When the ligand transfer O* + SF4 → O-SF3* + F*, which hands F to a top Co atom (originally bonded to 5 O) on (100)-oriented CoO with a clean surface (lateral cell area of 1.42 nm²) is calculated with r²SCAN+rVV10 (remark: not checked against measurements; includes a rearrangement of the surface), the reaction energy with the separated reactants as the zero of energy is -1.23 eV.
When the elementary step CHCCHCC* + * → CHCCHC* + C* on Ir(100) is calculated with optB88-vdW//rev-vdW-DF2 (remark: not checked against measurements), the ΔE of reaction with adsorbates at infinite separation is -0.55 eV.
When the aqueous cleavage of the Si-Si bond of SiH(OSiH3)2-SiH3 (a cluster model of silicon's native oxide) by OH⁻ with N(CH3)4⁺ (3 additional explicit water molecules, 1 M preassociated etchant, associative pathway) is calculated with ωB97M-V/C-PCM//B3LYP-D4 (remark: this method missed its lab check), the ΔG$_{RC}$ relative to isolated reactants (T = 25 °C) is 27.2 kJ mol⁻¹, the Gibbs free energy difference ΔG at 25 °C of transition state 1 (Si-O formation accompanied by H transfer) with respect to the sum of the isolated reactants is 28.4 kJ mol⁻¹, the free energy of intermediate 1 (adduct) at 25 °C with respect to the separated reactants is -14.5 kJ mol⁻¹, the free energy of the second transition state (Si–Si bond breaking) with respect to the isolated reactants at 25 °C is -10.8 kJ mol⁻¹, the relative Gibbs energy ΔG of INT2 (bond cleaved, incoming group bound to the central atom, 25 °C, separated reactants as zero) is -39.0 kJ mol⁻¹ and the G(TS3, H transfer) − G(isolated reactants) at 25 °C is -34.5 kJ mol⁻¹.
We ran HSE06//r²SCAN+rVV10 on the reaction HI(g) → I(surface) + 1/2 H2(g) on initially bare InP(110), after adsorbing 1.4 I per nm² (1.47 nm² cell) (remark: r2SCAN+rVV10 missed its lab check on metals) and found that its average reaction energy from zero to this coverage is -0.85 eV.
We ran rev-vdW-DF2//r²SCAN+rVV10 on the removal of one surface atom as AgBr(g) on initially bare Ag(111), after adsorbing 13.9 Br per nm² (0.86 nm² cell) (remark: not checked against measurements; a rebuilt layer, which a real surface needn't reach; an upper bound) and found that its removal energy at the easiest site found, with any ligands taken from the surface is 2.14 eV.
When an In atom (bonded to 6 O at 2.08 to 2.56 Å) in amorphous In-Ga oxide (In:Ga = 2:1) (defect-free, quenched sample 3) is calculated with LAK on r²SCAN geometries (remark: such values missed their lab check, which had only other elements; a learned potential made the glass), the ¹¹⁵In quadrupole coupling C_Q (eQV_zz/h) is -181 MHz.
When the reaction SiH3N(CH3)2* → N(CH3)2* + SiH3* on Si-terminated C54-TiSi2(111) precovered with 10.3 Cl per nm² (1.36 nm² cell) is calculated with r²SCAN+rVV10//rev-vdW-DF2 (remark: the same calculation in rev-vdW-DF2 missed its lab check on clean surfaces' barriers; the layer has a lower arrangement that the search missed; the barrier may be too high, as the path starts above the reactants' lowest state; the surface itself rearranges; counts from the reactant's rearranged layer; the top may be too high, as its layer is in a higher form than the reactant's; may include a further rebuilding of the surface; DFT didn't follow the whole path), the apparent activation energy relative to the gas-phase reactant is 2.38 eV.
When the protolytic elimination of HCl from Sn(OH)$_2$Cl$_2$ + H$_2$O to form Sn(OH)$_3$Cl in the gas phase is calculated with ωB97M-V//ωB97X-D3(BJ), the transmission coefficient κ (Eckart tunneling, highest TS, 100 °C) is 1, the transmission coefficient κ (Eckart tunneling, highest TS, 200 °C) is 1, the transmission coefficient κ (Eckart tunneling, highest TS, 300 °C) is 1 and the transmission coefficient κ (Eckart tunneling, highest TS, 400 °C) is 1.